GaZnNi4N2 (P-6m2); PET-OMat-S (machine-learned potential); c44: 66.07 GPa; Poisson's ratio (Hill): 0.351; polycrystalline longitudinal sound velocity: 5.317 km s⁻¹; aggregate shear-wave velocity VS: 2.549 km s⁻¹; Debye characteristic temperature from elastic data: 386.7 K
GaNiZr4 (P4/mcc), at 12 GPa; r²SCAN+rVV10; density of states within about 0.4 eV of the Fermi energy: 1.041 states/eV per atom
In2SnAs (P63/mmc); WC; density of states within about 0.2 eV of the Fermi energy: 0.430 states/eV per atom
Ni3CoCa2 (C2/m); DFT (PBEsol); density: 5.948 g/cm³; average nearest-neighbour interatomic distance: 2.616 angstrom; cell length a: 8.564 angstrom; b: 5.035 angstrom; length of lattice vector c: 4.943 angstrom; β angle of the conventional unit cell: 124.4 °
sodium hydrogen sulfide (Pmc21); HSE06 hybrid DFT; calculated electronic band gap: 4.29 eV
TiMoCSi (R3m), at 6 GPa; r2SCAN meta-GGA; average volume per atom: 12.7 Å3/atom
Fe3Pt2 (P-3m1), on the lattice of Fe3Ni2; r2SCAN meta-GGA; density of states within about 0.2 eV of the Fermi energy: 0.655 states/eV per atom; near-EF spin polarization: -72.75 %; highest spin moment of any atom: 2.965 μ_B
Sn2Ca3O7 (I4/mmm); vdW-DF-cx (remark: doubtful: it includes the strain energy of another functional's geometry); ΔEf: -2.41 eV atom⁻¹
Sc4As3N (Pm-3m); DFT (PBEsol); average volume per atom: 17.9 Å3/atom
Fe3YCa2O8 (P4/mmm); GAM; density of states within about 0.4 eV of the Fermi energy: 0.301 states/eV per atom; near-EF spin polarization: -47.16 %; highest spin moment of any atom: 3.926 μ_B
VLiNO (Pmmn); r2SCAN meta-GGA; average volume per atom: 8.3 Å3/atom
cubic cadmium selenide (F-43m), under uniaxial strain of +2.25% in the [111] direction, other dimensions fixed; Stillinger-Weber (force field); strain energy Es: 4.332 meV atom⁻¹; applied uniaxial stress (σ > 0 for tension): 2.204 GPa